formula, symmetry, case, functional, remark, result
Pm-3m LuPd(100) on I41/amd TiO2(112), -, -, r2SCAN+rVV10 with HSE06 band edges, this method failed a lab check: a barrier's change between two metals on one substrate, electron barrier 0.207 eV; hole barrier 3.38 eV
junction between Ba0.5Sr0.5TiO3 and KTaO3 on K0.5Ag0.5TaO3(001), -, -, a dielectric-dependent hybrid + spin-orbit coupling, -, hole barrier from the first layer into the second 0.438 eV; theoretical first layer's gap 3.28 eV; theoretical second layer's gap 3.81 eV
face-centered cubic Pd(111)/cubic ZrO2(111) stack, -, -, r2SCAN+rVV10 with HSE06 band edges, this method failed a lab check: a barrier's change between two metals on one substrate, electron barrier 2.22 eV; hole barrier 2.77 eV
CsCl-type TbMg(110)/tetragonal ZnSiAs2(110) junction, -, -, r2SCAN+rVV10, -, shortest distance across 2.73 Å; interface dipole -0.913 eV
monoclinic Mo5Ti, "C2/m, no. 12", (20-1)-oriented surface, r²SCAN, -, surface energy 2.91 J/m2
"cubic ZnS(100)/kesterite-type Cu2ZnSnS4(001) junction, lattice match 2", -, -, r2SCAN+rVV10, -, work of separation 1.63 J/m²; shortest distance across 2.24 Å
Zr5Si3/GaP(110) Schottky junction, -, -, r2SCAN with HSE06 band edges, this method failed a lab check: a barrier's change between two contacts on one III–V crystal; this method failed a lab check: a barrier's change between two nitrides or other such compounds on Si or Ge, electron barrier 1.08 eV; hole barrier 1.15 eV
skutterudite IrAs3(110)/B3 AlSb(110), -, -, r2SCAN+rVV10 with HSE06 band edges, -, valence offset (film less substrate) 0.707 eV; conduction offset (film less substrate) -0.118 eV
tetragonal Nb5Te4(100)/anti-K2NiF4-type Ca4Bi2O(001) junction, -, -, r2SCAN+rVV10, -, shortest distance across 3.36 Å; interface dipole 0.191 eV
AlGa deposited on a-SiO2, -, -, r²SCAN, a learned potential made the glass, effective work function 4.05 eV; work function of the parted electrode 4.15 eV; unrelaxed work of separation 0.650 J/m²
tetragonal Ta2Ni(110)/t-HfO2(001) junction, -, -, r2SCAN+rVV10, this method failed a lab check: work of separation, work of separation 2.99 J/m²
LaOCl/GaTe vdW heterojunction, -, -, r2SCAN+rVV10 with HSE06 band edges, -, electron barrier from the lower sheet into the upper 1.34 eV
Zn3Nb deposited on a-SiO2, -, -, r²SCAN, a learned potential made the glass, effective work function 3.86 eV; work function of the parted electrode 4.19 eV; unrelaxed work of separation 0.217 J/m²
rhombohedral BaTiO3(11-20)/trigonal BaMg2As2(0001) junction, -, -, r2SCAN+rVV10, -, work of separation 0.958 J/m²; shortest distance across 1.95 Å; interface dipole -0.437 eV
Fm-3m Pt(111) on P63/m Si3N4(0001), -, -, r2SCAN+rVV10, this method failed a lab check: work of separation, work of separation 3.27 J/m²
face-centered cubic Pt(110)/rhombohedral RbIO3(11-20) junction, -, -, r2SCAN+rVV10, -, shortest distance across 2.04 Å; interface dipole 1.18 eV
chalcopyrite CuAlTe2(110)/orthorhombic LaLuO3(001), -, -, r2SCAN+rVV10 with HSE06 band edges, -, valence offset (film less substrate) 2.41 eV; conduction offset (film less substrate) -2.04 eV
TiSi2(010) (Cmcm)/trigonal Ge2Sb2Te5(0001) stack, -, -, r2SCAN+rVV10 with HSE06 band edges, this method failed a lab check: a barrier's change between two metals on one substrate, electron barrier -0.147 eV; hole barrier 0.480 eV
TaN(10-10) (P-62m)/bct In(101) junction, -, -, r2SCAN+rVV10, -, work of separation 2.46 J/m²; shortest distance across 2.43 Å
NdAu2Al2, P4/nmm, (112) surface, r²SCAN, -, work function 3.99 eV
orthorhombic TiSi(210)/cubic Lu2Ti2O7(100) junction, -, -, r2SCAN+rVV10, -, shortest distance across 1.87 Å; interface dipole -0.819 eV
cubic ScAl3(100)/tetragonal TiAlN2(001) [rock salt (100)] junction, -, -, r2SCAN+rVV10, -, work of separation 2.95 J/m²; shortest distance across 2.31 Å; contact potential 2.15 eV
cubic MgTe2(100)/cubic KBr(100) junction, -, -, r2SCAN+rVV10, -, work of separation 0.186 J/m²; shortest distance across 3.61 Å; interface dipole 0.545 eV
face-centered cubic Al(111)/tetragonal Zr3GeO8(101) junction, -, -, r2SCAN+rVV10, -, shortest distance across 1.84 Å; interface dipole 1.61 eV
cubic MgAu(100)/SiO2(001) (P41212) stack, -, -, r2SCAN+rVV10 with HSE06 band edges, this method failed a lab check: a barrier's change between two metals on one substrate, electron barrier 2.67 eV; hole barrier 4.88 eV
"cubic NdSe(100)/trigonal TiSe2(0001) junction, lattice match 2", -, -, r2SCAN+rVV10, -, work of separation 1.58 J/m²; shortest distance across 2.86 Å; contact potential -2.97 eV
orthorhombic SrSi6N8(100)/rhombohedral BaNiF6(11-20), -, -, r2SCAN+rVV10 with HSE06 band edges, -, valence offset (film less substrate) 2.72 eV; conduction offset (film less substrate) 3.18 eV
hexagonal ordered Ta0.25Nb0.75Te2, "P-6m2, no. 187", -, r2SCAN+rVV10, -, density 7.44 g/cm³; energy above competing phases 11 meV/atom; cohesive energy 4.57 eV/atom; states at Fermi level 0.44 per eV per atom
"D03 Fe3Si(100)/face-centered cubic Au(100) junction, lattice match 2", -, -, r2SCAN+rVV10, -, work of separation 4.08 J/m²; shortest distance across 2.68 Å; contact potential -1.13 eV
Pnnm RuSb2(010) on F-43m ScNiSb(110), -, -, r2SCAN+rVV10 with HSE06 band edges, -, valence offset (film less substrate) -0.595 eV; conduction offset (film less substrate) -0.434 eV
rhombohedral GeSb2Te4(0001)/rhombohedral Al2O3(0001) junction, -, -, r2SCAN+rVV10, -, work of separation 0.426 J/m²; shortest distance across 2.98 Å; interface dipole -0.716 eV
"cubic NiAl(110)/C49 ZrSi2(010) junction, lattice match 2", -, -, r2SCAN+rVV10, -, work of separation 3.25 J/m²; shortest distance across 2.27 Å; contact potential -0.576 eV